First-principles data

- LuTaO4 (I41/a): TASK median energy of optical excitations 10.35 eV
- CsMgAgS2 (Cmme, No. 67): DFT-PBEsol median energy of optical excitations 5.673 eV
- NaSbSeS (P2/m): DFT-HSE06 median energy of optical excitations 4.240 eV
- Mg2Cd3SSe4 (Cm): DFT-PBEsol median energy of optical excitations 5.240 eV